Simulation summary

Task: estimate the HSE06 on r2SCAN+rVV10 geometries result for a free-standing (110) slab of tetragonal (P42/nmc) ZrO₂ with 6 cation layers (1 adsorbed HF per face per 26 Å² surface unit cell, indices based on a 3.6 × 3.6 × 5.2 Å unit cell) (remark: not checked against measurements; it may have no barrier to the lower form; sensitive to the arrangement of H; only metastable; the k-mesh can miss a band edge).
Answer: two-surface average ionization energy (IE) 8.50 eV, mean electron affinity of the two faces 3.02 eV and computed E_g (counting any surface states) 5.48 eV

Task: estimate the one-shot HSE06 on r2SCAN+rVV10 orbitals and geometries result for an m-HfO₂ (010) slab in vacuum (P21/c, 6 cation layers) (each surface carrying 1 added HCl per 26 Å²) (remark: this method missed its lab check; sensitive to the arrangement of H; the k-mesh can miss a band edge).
Answer: ionization energy from the bulk VBM averaged over both surfaces 9.09 eV

Task: estimate the r2SCAN+rVV10 result for an m-Hf₀.₅Zr₀.₅O₂ (010) slab in vacuum (P21/c, 4 cation layers) (alternating Hf/Zr atomic layers, clean surfaces) (remark: not checked against measurements; the film left that phase as it relaxed, and what it became depends on the search; the k-mesh can miss a band edge).
Answer: two-surface average ionization energy (IE) 8.36 eV, mean electron affinity of the two faces 4.03 eV and computed E_g (counting any surface states) 4.33 eV

Task: estimate the r2SCAN+rVV10 result for an unsupported (101) slab of rutile SnO₂ (space group P42/mnm) containing 6 cation layers (bare surfaces) (remark: not checked against measurements; the k-mesh can miss a band edge).
Answer: two-surface average ionization energy (IE) 7.53 eV, mean electron affinity of the two faces 6.20 eV and computed E_g (counting any surface states) 1.33 eV

Task: estimate the one-shot HSE06 on r2SCAN+rVV10 orbitals and geometries result for a free-standing α-Al₂O₃(011̄2) slab (corundum, R3̄c) with 3 cation layers (Miller indices referred to a 4.8 × 4.8 × 13.0 Å cell, clean surface) (remark: not checked against measurements; the k-mesh can miss a band edge).
Answer: ionisation energy on the higher-vacuum-level side 8.56 eV, ionisation potential referenced to the lower of the two faces' vacuum levels 6.68 eV, higher-vacuum-level-side electron affinity 3.54 eV, E_EA on the low-vacuum-level side of the slab 1.66 eV and computed E_g (counting any surface states) 5.02 eV

Task: estimate the r2SCAN+rVV10 result for an unsupported (101) slab of rutile TiO₂ (space group P42/mnm) containing 6 cation layers (bare surfaces) (remark: the same calculation in HSE06 missed its lab check; the k-mesh can miss a band edge).
Answer: ionization energy from the bulk VBM averaged over both surfaces 6.89 eV

Q: What does r2SCAN+rVV10 give for a free-standing (101) slab of tetragonal (P42/nmc) HfO₂ with 6 cation layers (indexing cell: 3.6 × 3.6 × 5.2 Å, surfaces: bare, defects per 45 Å² cell: 1 Be_Hf and 1 V_O, dopant position: second cation layer) (remark: not checked against measurements; the doped film is only metastable; the k-mesh can miss a band edge)?
A: The dopant-side surface ionization potential is 6.31 eV, the E_vac − E_VBM at the far surface is 7.16 eV, the surface electron affinity on the side of the slab closer to the dopants is 1.86 eV, the electron affinity of the far surface is 2.71 eV and the computed E_g (counting any surface states) is 4.45 eV.